Simulation summary

According to r²SCAN, Hf$_3$Mo$_2$Pd (space group Cmmm, no. 65) has a resistivity × MFP, worst axis of 11.1 ×10⁻¹⁶ Ω m². At the r²SCAN level, ZrTiSbAs (space group P$\bar{6}$m2, no. 187) shows a resistivity × MFP, worst axis of 53.1 ×10⁻¹⁶ Ω m². At the r²SCAN level, La$_2$RhIr (space group Amm2, no. 38) shows a resistivity × MFP, worst axis of 56.7 ×10⁻¹⁶ Ω m². According to r²SCAN, PtCu$_3$Zn (space group C2/m, no. 12) has a resistivity × MFP, worst axis of 10.4 ×10⁻¹⁶ Ω m². At the r²SCAN level, PtAlIrO$_6$ (space group P$\bar{3}$1c, no. 163) shows a resistivity × MFP, worst axis of 45.7 ×10⁻¹⁶ Ω m² and a transport spin polarisation of -100 %. At the r²SCAN level, LaMg$_6$Ga$_2$ (space group P4/mmm, no. 123) shows a resistivity × MFP, worst axis of 17.9 ×10⁻¹⁶ Ω m². According to r²SCAN+rVV10, BaSrPtZn (space group R3m, no. 160) has a resistivity × MFP, worst axis of 34.3 ×10⁻¹⁶ Ω m². At the r²SCAN level, Sr$_2$Ni$_3$CuSn$_4$ (space group P$\bar{4}$m2, no. 115) shows a resistivity × MFP, worst axis of 29.1 ×10⁻¹⁶ Ω m². According to r²SCAN+U, La$_3$AgMn$_4$O$_{12}$ (space group P2, no. 3) has a resistivity × MFP, worst axis of 33.5 ×10⁻¹⁶ Ω m² and a transport spin polarisation of 100 %. According to r²SCAN, Ca3Cu11 (space group Immm) has a resistivity × MFP, worst axis of 18.4 ×10⁻¹⁶ Ω m². At the r²SCAN level, BaAl2Si2 (space group Cmcm) shows a resistivity × MFP, worst axis of 77.3 ×10⁻¹⁶ Ω m². At the r²SCAN level, Ca2LaNi2 (space group C2/c) shows a resistivity × MFP, worst axis of 36.1 ×10⁻¹⁶ Ω m².